Simulation summary

Within r²SCAN+rVV10, Al$_{4}$P$_{2}$BiSb (space group P$\bar{4}$m2) (remark: doubtful: it includes the strain energy of another functional's geometry) is found to have a formation energy of -0.31 eV/atom. Within PET-MAD-S 1.6 (machine-learned potential), Cd$_{5}$SSe$_{2}$Te$_{2}$ (space group R3m) is found to have a volume of 24.3 Å³/atom. AlGaMgSeSTe$_{2}$ (space group P1) ((010) in-plane biaxial strain of +0.5%) was studied in evGW@r²SCAN, where its calculated smallest direct gap equals 3.582 eV. Within LDA, Cu$_{3}$Rh (space group I4/mmm) is found to have a density of states within about 0.2 eV of the Fermi level of 0.678 states/eV per atom and a mean Fermi velocity of 2.219 10⁵ m/s. Within r2SCAN, D03 AlCu$_{3}$ ([111] axis strained uniaxially by -1.5%) is found to have a lattice constant a of 5.764 Å, a density of 7.551 g/cm³, a mean distance to the nearest neighbour of 2.466 Å, a shortest distance from Cu to its first shell of neighbours of 2.466 Å, a longest distance from Cu to its first shell of neighbours of 2.506 Å and a mean transverse strain of 0.265 %. Measurements on unstrained AlCu3 (Fe3Al type (D0_3), Fm-3m) find a = 5.832 Å. Within HSE06, Ni$_{2}$TiSi$_{2}$ (space group I4/mmm) is found to have a volume of 12.6 Å³/atom. Within r2SCAN, HfSi$_{5}$C$_{6}$ (space group R3) ((0001) in-plane biaxial strain of -3%) is found to have an energy relative to the unstrained cell of 33.37 meV/atom and a mean in-plane stress, positive in tension of -16.43 GPa. Within HSE06+BSE, InAl$_{2}$YO$_{6}$ (space group R$\bar{3}$) is found to have a refractive index at 589 nm with excitons of 1.961.